Calculated properties

- (0001)-oriented β-Si3N4 with 6.0 NH2 and 6.0 NH surface species per nm², band of the bend of NH bonded to two Si (the higher in wavenumber of 2 such; one mode per cell) at the reacting site before the step N-H* + Hf(NEtMe)4 → N-Hf(NEtMe)3* + HNEtMe, cell area 1.5 nm²: r2SCAN+rVV10 (remark: not checked against measurements) infrared intensity (per cell, field normal to the surface) 14 km/mol
- α-cristobalite SiO2(101) with a single-silanol density of 4.9 nm⁻², band of the umbrella of CH3 bonded to N (mixed with the antisymmetric deformation of CH3 bonded to Si; 2 modes per cell) at the reacting site after the step O-H* + SiMe2(NMe2)2 → O-SiMe2(NMe2)* + HNMe2, cell area 1.6 nm²: r2SCAN+rVV10 (remark: not checked against measurements; the product may have lower forms) infrared intensity (per cell, field normal to the surface) 1.9 km/mol
- H-saturated Ge(100)-2×1 (two H per dimer, one on each Ge), band of the Ge-H stretch of GeH bonded to three Ge (3 modes per cell) at the reacting site after the step Ge-H* + Hf(NMe2)4 → Ge-Hf(NMe2)3* + HNMe2, cell area 1.3 nm²: PBEsol (remark: not checked against measurements; the product may have lower forms) infrared intensity (per cell, field normal to the surface) 57 km/mol
- (001) face of silicon (2×1 structure, rest of the surface covered with H), band of the antisymmetric deformation of GeH3 bonded to Ge (2 modes per cell) at the reacting site after the step GeH4(g) → GeH3* + H* (at the two atoms of one dimer (bare Ge and bare Ge)), cell area 2.4 nm²: rev-vdW-DF2 (remark: not checked against measurements; the product may have lower forms) infrared intensity (per cell, field normal to the surface) 3.2 km/mol
- GaN(0001) with NH2 and NH3 coadsorbed in a 3:1 ratio and occupying all top-layer Ga sites, band of the N-H stretch of hydrogen-bonded NH2 bonded to Ga (3 modes per cell), cell area 1.0 nm²: r2SCAN+rVV10 (remark: not checked against measurements; the slab has an unscreened polarization field) infrared intensity (per cell, field normal to the surface) 0.0 km/mol
- hydroxylated m-HfO2(-111) with 2.3 terminal and 2.3 bridging OH groups per nm², band of the Hf-O stretch of OH bonded to Hf (one mode per cell) at the reacting site before the step O-H* + WF6 → O-WF5* + HF, cell area 1.3 nm²: PBEsol (remark: not checked against measurements; less sure, as it couples to atoms that were held; rough, from few k-points) infrared intensity (per cell, summed over both in-plane directions) 26 km/mol
- AlN(10-10) with NH2 and H coadsorbed one per site on all first-layer Al and N atoms respectively, band of the bend of NH bonded to Al and Hf (mixed with the rock of NH2 bonded to Al; the lower in wavenumber of 2 such; one mode per cell) at the reacting site after the step N-H* + Hf(NEtMe)4 → N-Hf(NEtMe)3* + HNEtMe, cell area 0.9 nm²: PBEsol (remark: not checked against measurements; the product may have lower forms; rough, from few k-points) infrared intensity (per cell, summed over both in-plane directions) 200 km/mol
- surface-hydroxylated α-Al2O3(0001) with bridge-bonded OH at an areal density of 15.3 nm⁻², band of the Hf-O stretch of O bonded to C and Hf (one mode per cell) at the reacting site after the step O-H* + Hf(MeCp)2Me(OMe) → O-Hf(MeCp)2(OMe)* + CH4, cell area 1.4 nm²: PBEsol (remark: not checked against measurements; the product may have lower forms; less sure, as it couples to atoms that were held; rough, from few k-points) infrared intensity (per cell, summed over both in-plane directions) 55 km/mol
- bare Ru(0001), band of the in-plane vibration of H bonded to three Ru (the higher in wavenumber of 2 such; one mode per cell) at the reacting site after the step H2O → OH* + H* (H2O dissociates at a bond to H), 1.0 nm² cell: r2SCAN+rVV10 (remark: not checked against measurements; the product may have lower forms) infrared intensity (per cell, field normal to the surface) 0.0 km/mol